Computed values

r²SCAN+rVV10 predicts that a (010) slab of V₃O₇ in Cc, no. 9 (on: anion) has an anion-site hydrogen adsorption energy ΔE_ads of -0.99 eV.

r²SCAN+U gives a (110) slab of Ni₁₁La₁₉O₄₀ in P1, no. 1 (on: anion) an anion-site hydrogen adsorption energy ΔE_ads of -1.55 eV.